First-principles data

With r2SCAN, we obtain for Fe2P2O7 (C2/m) a ⟨d_NN⟩ (Fe site, 6-fold coordination) of 2.145 Å.